| formula | case | method | remark | result |
|---|---|---|---|---|
| the gas-phase dissociative electron attachment e⁻ + VO → V + O⁻ | - | r2SCAN-D4//ωB97X-D3(BJ) | not checked against measurements; a ground state's spin is unsure | thermochemical threshold energy at 0 K 5.64 eV |
| gaseous Zn(ptac)2(CH4O)2 (CH4O has SMILES CO) | from the crystal with space group P-1, 1 formula unit per primitive cell | rev-vdW-DF2 | - | dipole moment 0.51 D; mean Zn-O bond length 2.107 Å |
| interstitial hydrogen near the interface between amorphous HfO₂ and the underlying amorphous InGaZn₄O₇ | z = 6.4 Å into a-InGaZn₄O₇ (z = 0 at interface 2), nearest bonded atoms 1 O at q = +1 and 1 Ga at q = -1 | HSE06 | one site in one model; shallow levels aren't counted | stable charge across the gap of amorphous InGaZn4O7 1 e |
| gas-phase ion-pair formation e⁻ + (COF)2 → FCO⁺ + FCO⁻ (much stretched) + e⁻ | parent molecule: oxalyl fluoride | PBE0-D3(BJ)//ωB97X-D3(BJ) | not checked against measurements | thermochemical threshold energy at 0 K 10.98 eV |
| (11-25)[1-100] symmetric tilt grain boundary of hcp Ru | - | r2SCAN + Landauer transport | this method missed its lab check; may not be converged | specific resistance 0.639 fΩ m²; mean electron reflection probability 53.0 %; Landauer conductance per area 0.8295 ×10¹⁵ S/m² |
| polar orthorhombic (Pca21) ZrO2 with Y on 6.25% of the cation sites and Ta on 6.25% of the cation sites | stress-free, one quasi-random Zr28Y2Ta2O64 cell, lowest unconstrained path found for polarization reversal in 32 formula units | r2SCAN+rVV10 | not checked against measurements | switching barrier 31.6 meV per formula unit |
| Ru_6 on clean β-Mo₂N(001) | before reaction with the surface | RPBE | the same calculation in r2SCAN+rVV10 missed its lab check; a larger cell may hold a lower, longer shape; the flat form isn't level | energy of the heaped or upright form less the flat-lying form -0.34 eV |
| methylated amorphous SiO₂ with 2.8 Si-CH₃/nm² and 1.4 OH/nm² (model of SiOCH) | reaction O-H* + Ru(tmm)(CO)3 → O-Ru(CO)3(tmm·H)* (Ru(tmm)(CO)3 = tricarbonyl(trimethylenemethane)ruthenium) at a full inhibitor layer of 1,3-dimethylimidazol-2-ylidene (bound by IMe + H* → C5H9N2*; 0.7 per nm²), cell footprint 1.45 nm² | optB88-vdW//r2SCAN+rVV10 | not checked against measurements; from a constrained structure, not a true saddle; one patch of a glass that a learned potential made; the slab may have a lower form; the true top may be higher | transition-state energy (relative to the separated reactants) 0.24 eV; activation barrier (from the adsorbed state) 0.93 eV; shift of the transition-state energy by the inhibitor (inhibited less uninhibited surface, each at its best site) 0.01 eV |